Simulation summary

According to r2SCANh, Ca$_{3}$MoO$_{6}$ [R$\bar{3}$, rhombohedral] has a calculated E$_{g}$ of 3.84 eV.
At the HSE06 with independent particles, at long wavelengths level, Ag$_{2}$ZnGeTe$_{4}$ [I$\bar{4}$, tetragonal] shows a HSE06 independent-particle birefringence in the long-wavelength limit of 0.011 and a long-wavelength refractive index (HSE06-IPA) of 3.00.